Calculated properties

At the PBEsol level, ordered K₀.₅Na₁.₅S (space group P-4m2) shows a formation energy of -1.03 eV per atom.

At the PBEsol level, Cs2Ca2AsBi (space group P4mm) shows a formation energy of -0.81 eV per atom.

According to optB88-vdW, ordered CdS₀.₇₅Se₀.₂₅ (space group Cm) (remark: doubtful: it includes the strain energy of another functional's geometry) has a formation energy of -0.69 eV per atom.

According to PET-OMat-S (machine-learned potential), ordered Cd₀.₂₅Hg₀.₂₅Zn₀.₅Te₀.₇₅Se₀.₂₅ (space group Cm) has a formation energy of -0.41 eV per atom.

At the r²SCAN+SOC level, Ga₃NP₂ (space group C222) (remark: doubtful: it includes the strain energy of another functional's geometry) shows a formation energy of -0.38 eV per atom.

According to PET-OMAD-S (machine-learned potential), AlYScN₃ (space group P-3m1) has a formation energy of -1.64 eV per atom.

At the LDA level, Ca2HfSnO6 (space group C2/m) shows a formation energy of -3.25 eV per atom.

According to PET-OMat-S (machine-learned potential), ordered Sc₀.₂₅In₀.₂₅Al₀.₅N (space group Cm) has a formation energy of -0.91 eV per atom.

At the SevenNet-l3i5 (machine-learned potential) level, SnB₂TiS₆ (space group R-3) shows a formation energy of -0.58 eV per atom.

At the SevenNet-l3i5 (machine-learned potential) level, PbSnBa₂O₆ (space group Fm-3m) shows a formation energy of -1.93 eV per atom.

According to PET-MAD-S 1.6+D3(BJ) (machine-learned potential), Sn₂SrCs₂Se₂S₂ (space group C2/m) has a formation energy of -1.32 eV per atom.

At the PET-OMat-S (machine-learned potential) level, Pt₈Zr (space group I4/mmm) shows a formation energy of -0.52 eV per atom.

In the lab, ZrZn2 (Fd-3m) shows a formation enthalpy of -0.512 eV/atom (298 K). At the PBEsol level, ZrZn2 (space group P63/mmc) shows a formation energy of -0.25 eV per atom.

According to PBEsol, Zn₂CdS₂Se (space group Imm2) has a formation energy of -0.71 eV per atom.

At the SevenNet-l3i5 (machine-learned potential) level, PtPd6Cu (space group Fm-3m) shows a formation energy of -0.06 eV per atom.

At the HSE06 level, Ba2Ti3O8 (space group C2/m) shows a formation energy of -3.19 eV per atom.

According to r²SCAN+D3(BJ)-ATM, ordered Cd₀.₅Hg₀.₅C₂N₂Se₁.₅S₀.₅ (space group P1) (remark: doubtful: it includes the strain energy of another functional's geometry) has a formation energy of 0.19 eV per atom.

At the PET-MAD-S 1.6 (machine-learned potential) level, KBrCl₂ (space group P6₃/mmc) shows a formation energy of -1.22 eV per atom.

In the lab, Ag0.5Au0.5 (alloy, Fm-3m) shows a formation enthalpy of -0.95 kcal/mol, or -0.0412 eV/atom (solid solution). According to AM05, AuAg (space group P4/nmm) has a formation energy of -0.03 eV per atom.

According to PET-OMAD-S (machine-learned potential), Tl₂Pt₂AgLa (space group Cccm) has a formation energy of -0.27 eV per atom.

At the PBEsol level, NbSi₄C₅ (space group P3m1) shows a formation energy of -0.07 eV per atom.

According to OFR2, Cu₂Pt₃Ba (space group P6/mmm) has a formation energy of -0.53 eV per atom.

At the LDA level, Ge2SSe3 (space group Cm) (remark: doubtful: it includes the strain energy of another functional's geometry) shows a formation energy of -0.17 eV per atom.

At the r²SCAN+D3(BJ) level, Nb₂ZrSe₄Te₂ (space group P3m1) shows a formation energy of -0.95 eV per atom.

According to RPA@r²SCAN, Na₃SeF (space group Pm-3m) has a formation energy of -1.95 eV per atom.

At the optB86b-vdW level, ordered Ga₀.₈Al₀.₂Sb (space group I-4) (remark: doubtful: it includes the strain energy of another functional's geometry) shows a formation energy of -0.13 eV per atom.

According to OFR2, Ti3Mo2Cu (space group P4/mmm) has a formation energy of -0.10 eV per atom.

At the TPSS level, Ag₃Pd₂Mg₃ (space group P-62m) (remark: doubtful: it includes the strain energy of another functional's geometry) shows a formation energy of -0.34 eV per atom.

According to LDA, TiAg₂K₂Se₄ (space group C222) (remark: doubtful: it includes the strain energy of another functional's geometry) has a formation energy of -0.88 eV per atom.

According to HSE06, Ga₃PdSr (space group I4mm) has a formation energy of -0.65 eV per atom.

At the PET-OMat-S (machine-learned potential) level, InLaMg₂Si (space group I4mm) shows a formation energy of -0.39 eV per atom.

According to r2SCAN, ZnSn₂Pb₃Te₆ (space group C2/m) has a formation energy of -0.35 eV per atom.